Simulation summary

PBEsol run on zinc selenide (space group P3m1), ε_biax = +2% in the (0001) plane finished: lowest optical phonon at the zone centre (negative if imaginary) = 25.62 cm⁻¹
r2SCAN run on Hf5Mg (space group P4/mmm) finished: lowest optical phonon at the zone centre (negative if imaginary) = 49.23 cm⁻¹
MEAM (force field) run on CrMn2Ni (space group Fm-3m), +2.4% biaxial strain in the (001) plane finished: lowest optical phonon at the zone centre (negative if imaginary) = 134.9 cm⁻¹
PET-OMat-S (machine-learned potential) run on AgMgInSe3 (space group Cm) finished: lowest optical phonon at the zone centre (negative if imaginary) = 31.71 cm⁻¹, mean lattice thermal conductivity at 300 K = 1.447 W/(m K), mean lattice thermal conductivity at 300 K with a single isotope of each element = 1.457 W/(m K)
PET-OMAD-S+D3(BJ) (machine-learned potential) run on ordered Bi2Te1.5S1.5 (space group Pmn21), under +0.75% shear between [010] and [100] (remark: doubtful: it relaxed to a cell whose proportions differ from the given one's by over 8%) finished: lowest optical phonon at the zone centre (negative if imaginary) = 21.66 cm⁻¹
PET-OMat-S (machine-learned potential) run on ZrTa2Rh9 (space group P-3m1), -2% [11-20] uniaxial strain finished: lowest optical phonon at the zone centre (negative if imaginary) = 94.99 cm⁻¹
PBEsol run on Y2SnSe (space group R-3m) finished: lowest optical phonon at the zone centre (negative if imaginary) = 122.0 cm⁻¹, resistivity from phonons at 300 K (in the basal plane) = 45.21 μΩ cm, resistivity from phonons at 300 K (along c) = 73.05 μΩ cm, electron-phonon coupling constant λ = 0.313, electrons' mean free path at 300 K = 6.894 nm
rVV10 run on GeIn2Te4 (space group R3m) finished: lowest optical phonon at the zone centre (negative if imaginary) = 25.44 cm⁻¹
EAM (force field) run on Ta7Mo (space group P4/mmm) finished: lowest optical phonon at the zone centre (negative if imaginary) = 80.92 cm⁻¹
PET-OMat-S (machine-learned potential) run on BeZn4SSe4 (space group R3m) finished: lowest optical phonon at the zone centre (negative if imaginary) = 40.93 cm⁻¹
MACE-MPA-0 (machine-learned potential) run on YbMn2Sb2 (space group P-3m1) finished: lowest optical phonon at the zone centre (negative if imaginary) = 59.26 cm⁻¹
BEEF-vdW run on CdTl4P4S (space group R3m) finished: lowest optical phonon at the zone centre (negative if imaginary) = 23.46 cm⁻¹
PBEsol run on Ti6CoSe2 (space group P-62m) finished: lowest optical phonon at the zone centre (negative if imaginary) = 148.6 cm⁻¹, resistivity from phonons at 300 K (in the basal plane) = 156.8 μΩ cm, resistivity from phonons at 300 K (along c) = 21.96 μΩ cm, electron-phonon coupling constant λ = 0.375, electrons' mean free path at 300 K = 3.506 nm
PBEsol run on Ir2CuAl (space group Fm-3m) finished: lowest optical phonon at the zone centre (negative if imaginary) = 135.3 cm⁻¹
PBEsol run on BaSr2As2 (space group P-3m1) finished: lowest optical phonon at the zone centre (negative if imaginary) = 69.08 cm⁻¹, mean electronic relative permittivity = 7.700, mean lattice thermal conductivity at 300 K = 1.700 W/(m K), lattice thermal conductivity across the c axis at 300 K = 1.650 W/(m K), lattice thermal conductivity along the c axis at 300 K = 1.799 W/(m K), mean lattice thermal conductivity at 300 K with a single isotope of each element = 1.702 W/(m K)
HSE06 run on Mg2Cd3S3Se2 (space group R3m), ε_biax = -3% in the (0001) plane finished: lowest optical phonon at the zone centre (negative if imaginary) = 26.44 cm⁻¹